Computed values

formula, space group, system, functional, remark, result
BN, "P63/mmc, hexagonal", "(0001)-plane biaxial strain: +2%, cell clamped out of plane", vdW-DF-cx, -, strain energy 22.51 meV/atom; half-trace of the in-plane stress tensor (compression negative) 19.84 GPa
Al2PSb, "R3m, rhombohedral", -1.6% isotropic strain within the (11-20) plane, PBEsol, -, strain energy 5.451 meV/atom; half-trace of the in-plane stress tensor (compression negative) -2.195 GPa
rhombohedral BaO3Ti, -, -1% isotropic strain within the (0001) plane, PBEsol, -, strain energy 2.836 meV/atom; half-trace of the in-plane stress tensor (compression negative) -3.468 GPa
hexagonal CdSe, -, +1% axial strain in the [0001] direction, PBEsol, -, strain energy 0.470 meV/atom; uniaxial stress (tension positive) 0.603 GPa
Ge2PbSi, "P-4m2, tetragonal", -0.5% axial strain in the [110] direction, PET-MAD-S 1.6 (machine-learned potential), -, strain energy 0.139 meV/atom; uniaxial stress (tension positive) -0.311 GPa
S3Sb2, -, "atomically thin sheet, ε_biax = +2.25% in plane", PBE, -, strain energy 4.191 meV/atom; mean in-plane stress (σ_xx + σ_yy)/2 (negative in compression) 0.696 N/m
Ru2PtAg, P3m1, +1.5% biaxial strain in the (0001) plane, PBEsol, doubtful, strain energy 9.813 meV/atom
GeSnTe2, "P4/mmm, tetragonal", +2% isotropic strain within the (001) plane, PET-OMat-S (machine-learned potential), -, strain energy 8.338 meV/atom; half-trace of the in-plane stress tensor (compression negative) 2.106 GPa
chalcopyrite AgGaSe2, "I-42d, tetragonal", +0.8% axial strain in the [100] direction, PET-OMat-S (machine-learned potential), -, strain energy 0.187 meV/atom; uniaxial stress (tension positive) 0.281 GPa
greenockite (CdS), -, +1% axial strain in the [11-20] direction, Stillinger-Weber (force field), -, strain energy 0.799 meV/atom; uniaxial stress (tension positive) 1.028 GPa
YSc2AlN4, I4/mmm, -1.2% uniaxial strain along [001], PBE, -, strain energy 1.893 meV/atom; uniaxial stress (tension positive) -4.352 GPa
AlInN4Sc2, "C2/m, monoclinic", "under uniaxial strain of +2.4% in the [100] direction, other dimensions fixed", PBE, -, strain energy 7.317 meV/atom; uniaxial stress (tension positive) 8.832 GPa